Calculated properties

1. Cr4Zr4Si7 (I4/mmm): r²SCAN minimum Si–Si interatomic distance 2.37 Å, shortest Cr–Si bond length 2.47 Å, shortest Zr–Si bond length 2.73 Å
2. Rh2Ca2Sr3 (C2/m): r²SCAN shortest Ca–Rh bond length 2.83 Å, shortest Sr–Rh bond length 3.10 Å
3. AlGa3Ag (P63mc): r²SCAN shortest Ga–Al bond length 2.79 Å, shortest Ag–Ga bond length 2.83 Å
4. Cs3Ba2PuO6 (C2/m): r²SCAN shortest Pu–O bond length 2.17 Å, shortest Ba–O bond length 2.71 Å, shortest Cs–O bond length 2.99 Å